We ran r2SCAN+rVV10 on the Si dangling bond with one O and two C back-bonds close to the interface between a SiO2 overlayer and 3C-SiC(001) (0.8 Å into the 3C-SiC from interface 1, total charge 0, reaction: Si• + H2O → Si-OH + H) (remark: one path at one site in one model; the bonds that change differ from those named; a higher saddle may be missing; more than one step, with one saddle converged; not checked against measurements) and found that its E_a (forward) is 2.33 eV.

When a Zn atom (neighbours O at 1.92, 1.97, 2.03, 2.10 and 2.37 Å; nearest metal Zn at 3.00 Å; 4.25 Å from the defect) at an O vacancy with two H 3.8 and 4.0 Å away (charge +1; as unbonded H and H on metal; the missing O was bonded to 3 Ga; the metals nearest to the vacant site are Ga at 1.7 Å, Ga at 2.1 Å, Ga at 2.5 Å, Ga at 3.0 Å and Ga at 3.4 Å) in amorphous gallium-zinc oxide (5:1 Ga:Zn) is calculated with LAK on r2SCAN geometries (remark: a learned potential made the glass; the isotropic part lacks core polarization; this form is never the stable one in HSE06), the isotropic HFCC of ⁶⁷Zn is 6.0 MHz, the smallest-magnitude principal value of the ⁶⁷Zn hyperfine tensor is 5.3 MHz, the principal ⁶⁷Zn hyperfine coupling constant of intermediate magnitude is 5.6 MHz and the ⁶⁷Zn hyperfine tensor eigenvalue of greatest magnitude is 7.1 MHz.

When an Os-for-Ge substitution in rutile GeO2 (space group P4_2/mnm) (spin state with total moment 3 μB for defect charge +1 and 2 μB for defect charge 0) is calculated with HSE06 + one-dimensional multiphonon theory (remark: the spin is unsure; other routes probably dominate; such values missed their lab check badly, and real capture can be far faster), the σ_p (direct multiphonon, 150 K, q = 0) is 5.3e-23 cm², the σ_p (direct multiphonon, 450 K, q = 0) is 9.3e-23 cm², the direct multiphonon rate coefficient for hole capture at room temperature into the defect with initial charge q = 0 is 6e-16 cm³/s and the local Arrhenius activation energy of the cross-section for capturing a hole at charge 0, near 300 K is 0.02 eV.

When SiMe3(NMe2) adsorbed on GaN(10-10), with one NH2 on each top Ga and one H on each top N (molecular adsorption, coverage 1.01 nm⁻²) is calculated with ωB97M-V//r2SCAN+rVV10 (remark: not checked against measurements), the ΔE_ads (negative means binding) is -0.65 eV.

We ran rev-vdW-DF2 on SiH2(NHtBu)2 adsorbed on bare Ta(110) (molecular adsorption, coverage 0.81 nm⁻²) (remark: at best metastable, as a reacted form is lower in r2SCAN+rVV10) and found that its shortest Si_ads–Ta_surf bond distance is 2.59 Å.

We ran TASK on interstitial H near the Si(001)/Al2O3 interface (0.5 Å into the amorphous Al2O3 from interface 1, the upper (001) face of Si against Al2O3, bonded to 1 O at charge +1, bonded to 1 Al at charge -1) (remark: one site in one model; shallow levels aren't counted; its rebonding leaves an atom further out short of a bond; its depth differs with its charge) and found that its equilibrium charge state at E_F = E_VBM of Si is 1 e and its charge state of lowest formation energy at the Si conduction band minimum is -1 e.

We ran non-spin-polarized r2SCAN+rVV10//rev-vdW-DF2 in VASP on the elementary step COH* + * → CO* + H* on Pt(111) (remark: the same calculation in rev-vdW-DF2 missed its lab check; these minima needn't be the lowest) and found that its forward reaction barrier relative to the local minimum directly before the TS is 0.986 eV and its reverse activation energy relative to the adjacent product-side local minimum is 1.270 eV.

We ran GGA-PBEsol on the band of the C-C stretch of CH3 bonded to C (mixed with the C-C stretch of C bonded to three C and Ru; the lower in wavenumber of 2 such; one mode per cell) at the reacting site after the step Ru(dmbd)(CO)3 → Ru(dmbd)(CO)2* + CO* (dmbd = 2,3-dimethylbutadiene) on bare Mo(110) (1.1 nm² cell) (remark: the product may have lower forms) and found that its mean length of the bonds involved in the stretch is 1.495 Å.

We ran rev-vdW-DF2//r2SCAN+rVV10 on the reaction N-ZrCl3* + NH3 + NH3 → N-ZrCl2(NH2)* + NH3·HCl (co-reactant's ligand exchange; following N-H* + ZrCl4 → N-ZrCl3* + HCl; the grafted Zr is bonded to one N and three NH2 of the surface) on β-Si3N4(0001) terminated with 6.0 NH2 and 6.0 NH groups per nm² (1.50 nm² supercell) (remark: not checked against measurements) and found that its energy of co-adsorbing both molecules ahead of reaction (negative when bound) is -0.87 eV and its product-complex energy relative to the separated reactants (products adsorbed, not yet desorbed) is -0.35 eV.

When two-step thermal ALD of TaN (Ta(CH3)3Cl2 pulse, then NH3 pulse) on N-terminated ε-TaN(10-11) (doses: 10 Pa for 2 s then 100 Pa for 10 s, with 5 s purges) is calculated with a mean-field microkinetic model on rev-vdW-DF2 (worse than guessing on published processes) (remark: this model missed its lab check; the model lacks some of a nitride's states, so a lack of growth may be false; growth from the precursor alone may be false; the model has no sink for the precursor's carbon, so any that stays limits growth; no growth of TaN, with solid C favoured; that may be false, as this functional puts deposition too far uphill), the net growth per cycle of nitrogen at a deposition temperature of 100 °C is 0.00 atoms/nm², the net growth per cycle of tantalum at a deposition temperature of 100 °C is 0.00 atoms/nm², the net growth per cycle of nitrogen at a deposition temperature of 200 °C is 0.00 atoms/nm², the net growth per cycle of tantalum at a deposition temperature of 200 °C is 0.00 atoms/nm², the net growth per cycle of nitrogen at a deposition temperature of 300 °C is 0.078 atoms/nm² and the net growth per cycle of tantalum at a deposition temperature of 300 °C is 0.051 atoms/nm².

We ran PBEsol + Landauer transport on Ta at the Σ3 (111)[1-10] symmetric tilt grain boundary (coherent twin) in fcc Ir (substituting for Ir, 5.21 solute atoms per nm²) (remark: the same calculation in r2SCAN missed its lab check on pure metals' clean boundaries; may not be converged) and found that its change in specific resistance relative to the clean grain boundary is 0.289 fΩ m², its area-normalized resistance is 0.386 fΩ m², its average probability of electron reflection is 42.5 % and its ballistic Landauer conductance per unit area is 1.102 ×10¹⁵ S/m².

We ran HSE06 on r2SCAN+rVV10 geometries on ZrO2 + 12.5 at.% Gd (cation basis), orthorhombic Pbca, antipolar, with 3.12% of O sites empty to balance the dopant charge (lattice-matched to the polar phase's (111) plane under 0% biaxial strain, own minimum-energy orientation, cation disorder from a single Zr28Gd4O62 SQS) (remark: not checked against measurements; a more distorted form of the stress-free polar phase is lower; 4f levels left out) and found that its top of the occupied states relative to that of the polar orthorhombic Pca2_1 film, anion-aligned is -0.06 eV and its conduction band edge relative to that of the polar Pca21 film, with levels aligned at the anions is 0.15 eV.

We ran HSE on Si on Al's site next to Zr on Al's site in wurtzite AlN (space group P63mc) (charge +1, spin 1/2, about C1 symmetry, nucleus: N with 1 Si at 1.73 Å, 2 Al at 1.91 to 1.92 Å and 1 Zr at 2.16 Å, 2.16 Å from the atom with the most spin) and found that its ¹⁴N isotropic hyperfine coupling constant is 2.38 MHz, its nitrogen-14 anisotropic hyperfine parameter (A∥ − a)/2 is 1.38 MHz, its ¹⁴N NQCC is -1.09 MHz, its asymmetry parameter η is 0.85, its net spin within the atom's Voronoi cell is 0.050 electrons and its integrated s spin density inside the atomic PAW sphere is 0.001 electrons.

When a Hf–Na defect pair (Hf_Si–Na_i) in low quartz (SiO2) (charge 0, spin 1/2, about C1 symmetry, nucleus: Na with 6 O at 2.12 to 2.47 Å, part of the defect, 3.2 Å from the atom with the most spin) is calculated with HSE (remark: this charge is never the stable one; the isotropic part lacks core polarization), the isotropic hyperfine constant A_iso of ²³Na is 16.6 MHz and the anisotropic ²³Na hyperfine constant b (A∥ = a + 2b) is 0.54 MHz.

We ran rev-vdW-DF2 on an ordered monolayer of the carboxylic acid C5H10O2 (R-COOH → RCOO* + ½ H2, R = butyl) on (10-10) face of bare ruthenium (2-molecule cell, 3.49 molecules/nm²) (remark: this kind of calculation missed its lab check; such tilts were far too large) and found that its average tail tilt angle from the surface normal is 71.5 degrees.

When a Ru interstitial defect in ordered In0.5Al0.5P (space group P-4m2) (at the chemical-potential limit giving the lowest formation energy, Δμ(Ru) = -0.72 eV (elemental reference)) is calculated with r2SCAN with HSE06 band edges (remark: a lower state may be missing; not checked against measurements), the defect formation energy at the valence band maximum (q = +2) is 1.70 eV, the defect formation energy at the valence band maximum (q = +1) is 2.33 eV, the defect formation energy at the valence band maximum (q = 0) is 3.43 eV, the defect formation energy at the valence band maximum (q = -1) is 5.23 eV, the defect formation energy at the valence band maximum (q = -2) is 7.21 eV and the midgap formation energy is 3.43 eV.

When Li on Ga's site next to Sn on Ga's site in beta-Ga2O3 (space group C2/m) (charge 0, spin 1/2, on the Ga site with 6 O at a mean 2.00 Å and the Ga site with 6 O at a mean 2.00 Å, about C1 symmetry, nucleus: Ga with 4 O at 1.80 to 1.88 Å, 3.31 Å from the atom with the most spin) is calculated with HSE, the nuclear quadrupole coupling constant (NQCC) of gallium-69 is 19.9 MHz, the asymmetry parameter η is 0.57, the net spin within the atom's Voronoi cell is -0.002 electrons and the p-orbital spin population in the atom's PAW sphere is -0.001 electrons.

We ran ωB97M-V/SMD//B3LYP-D4 on the aqueous cleavage of the Si-C bond of SiF3-CH2SiH3 (a cluster model of SiC or SiCO) by OH⁻ with N(CH3)4⁺ (3 more waters included explicitly, 1 mol dm⁻³ etchant with its components already associated, proceeds associatively) (remark: this method missed its lab check) and found that its ΔG(separated reactants → reactant complex) at 25 °C is 22.2 kJ mol⁻¹, its ΔG(INT) vs. separated reactants (adduct, 25 °C) is -63.1 kJ mol⁻¹, its ΔG(TS2) relative to separated reactants at 25 °C, Si–O forms, Si–C breaks and H transfers is 77.4 kJ mol⁻¹ and its free energy of the product complex with respect to the isolated reactants at 25 °C is -151.6 kJ mol⁻¹.

When Sn-for-Ti substitution at the (113) twin interface in TiSi2 with the C54 structure (substituting on the most compressed Ti site, one solute atom per 0.72 nm², with a the shortest axis and c the longest) is calculated with r²SCAN (remark: not checked against measurements), the segregation energy from substitutional solution in the TiSi2 bulk (negative when the solute is bound) is -0.39 eV.

We ran r2SCAN with semicore states on an O atom (bonded to 3 Ga at 1.87 to 1.91 Å) in amorphous In-Ga oxide (In:Ga = 1:2) (defect-free, quenched sample 5) (remark: such values missed their lab check; a learned potential made the glass) and found that its ¹⁷O quadrupolar coupling constant C_Q is 5.83 MHz.

We ran ωB97M-V//ωB97X-D3(BJ) on gaseous Zr(tBu)(OMe)3 (name: (tert-butyl)trimethoxozirconium) (remark: not checked against measurements) and found that its IE_v is 7.62 eV and its adiabatic ionization energy is 6.83 eV.

When a C–Mg defect pair (C_O–Mg_Al) in alpha-Al2O3 (charge +1, atom: C with 2 O at 1.55 to 1.59 Å, 2 Al at 2.02 to 2.06 Å and 1 Mg at 2.13 Å, part of the defect) is calculated with r2SCAN ΔSCF (remark: such values missed their lab check), the initial-state component of the C 1s XPS chemical shift, referenced to carbon substituting for aluminum in the +1 charge state is -5.42 eV.

We ran HSE on a Pt–Te defect pair (Pt_Si–Te_Si) in diamond cubic Si (charge +1, spin 1/2, about Cs symmetry, nucleus: Si with 1 Pt at 2.32 Å and 3 Si at 2.33 to 2.41 Å, 2.32 Å from the atom with the most spin, mean of 2 alike) (remark: the isotropic part lacks core polarization) and found that its isotropic HFCC of ²⁹Si is -20.9 MHz and its ²⁹Si anisotropic hyperfine parameter b (with A∥ = a + 2b) is -5.97 MHz.

When interstitial Ga near the interface of amorphous SiO2 on amorphous InGaZnO4 (model 2) (within amorphous SiO2, 2.3 Å off interface 2, attached to 5 O in charge state q = +3, to 1 O in charge state q = +1) is calculated with TASK (remark: one site in one model; a metastable level in HSE06; its depth differs with its charge; the same calculation in HSE06 missed its lab check), the (+2/+1) charge transition level above the VBM of amorphous InGaZnO4 is 1.28 eV.

We ran r²SCAN on a Sn-for-Zn substitution in zinc-blende ZnS (space group F-43m) (charge +2, atom: Sn with 4 S at 2.42 Å, part of the defect) and found that its ground-state Bader charge of Sn is 1.55 e.

We ran r²SCAN on an O atom (bonded to 5 Zn; to 4 Zn without the defect; 3.18 Å from the defect) at interstitial H (charge -1; as H on metal; nearest metals Zn at 1.6 Å, In at 1.9 Å, Zn at 2.7 Å, Zn at 3.0 Å and Zn at 3.1 Å) in amorphous indium-zinc oxide (1:3 In:Zn) (remark: not checked against measurements; a learned potential made the glass; usually not the lowest form at this charge; without the cell's charged background, about 0.2 eV higher per unit of positive charge; with the core hole its sign may differ) and found that its initial-state ΔBE(O 1s) vs. the O mean in the defect-free film is 0.30 eV and its initial-state ΔBE(O 1s) vs. the same atom without the defect is 0.35 eV.

We ran r²SCAN on an In atom (bonded to 5 O; 4.00 Å from the defect) at interstitial H (charge -1; as a hydroxyl; nearest metals In at 2.6 Å, In at 2.7 Å, In at 2.7 Å, In at 2.7 Å and In at 2.9 Å) in amorphous In2O3 (remark: such values missed their lab check, which had only other elements; a learned potential made the glass; it may ionize in a larger cell; metals trap two of the electrons, and in HSE06 such forms are almost never as stable as charge +1) and found that its quadrupole coupling constant C_Q of ¹¹⁵In is -116 MHz and its electric field gradient asymmetry parameter is 0.86.

When a Hg-for-Ti substitution in antiferrodistortive TiSrO3 (charge -2, atom: Ti with 6 O at 1.80 to 2.03 Å, 3.9 Å from the defect) is calculated with HSE06 ΔSCF on r2SCAN geometries (remark: such values missed their lab check, which had only other elements), the Ti 2p BE shift vs. pristine crystal is -0.39 eV.

We ran DD-PBE0 on HSE06 geometries on a Nb–vacancy defect pair (Nb_Hf–V_O) in monoclinic HfO2 (charge -3, spin 1, on the O site with 3 Hf at a mean 2.08 Å, about C1 symmetry, nucleus: Hf with 7 O at 2.04 to 2.26 Å, 3.85 Å from the atom with the most spin) (remark: the ground state is unsure) and found that its net spin within the atom's Voronoi cell is 0.003 electrons.

When the reaction SiH3* + H* → SiH4(g) (recombinative desorption) at two neighbouring top atoms (In-SiH3 and In-H) on otherwise H-covered InN(0001) (H on three top atoms in four, 1.30 nm² cell) is calculated with transition-state theory on rev-vdW-DF2//r2SCAN+rVV10 (remark: r2SCAN+rVV10 missed its lab check on barriers; its electronic state is in doubt), the log k (base 10, s⁻¹), 400 °C is 4.7, the log k (base 10, s⁻¹), 550 °C is 6.1 and the log k (base 10, s⁻¹), 700 °C is 7.1.

We ran HSE06 (relaxed in HSE06) on interstitial O in non-crystalline In-Ga oxide of metal ratio In:Ga = 1:5 (where, in charge state 0, a peroxide bond joins an O with 1.97 and 2.01 Å bonds to Ga and an O with 1.92 and 2.02 Å bonds to Ga, E_F at the conduction band bottom, referenced to half the energy of O2) (remark: a learned potential made the glass; not checked against measurements, and a related check on crystals missed; one site in one model; a lower form of another sort isn't counted) and found that its defect formation energy, q = -1 is 0.36 eV.

We ran r²SCAN on a N–N defect pair (N_C–N_C) in 4H-SiC (ground-state configuration in each charge state) (remark: the pair may not be bound; not checked against measurements) and found that its (2+/+) defect level above the top of the valence band is 2.34 eV, its pressure derivative of the (+2/+1) level position above the valence-band maximum is 5 meV/GPa and its ∂(E_CBM − ε(+2/+1))/∂P is -2 meV/GPa.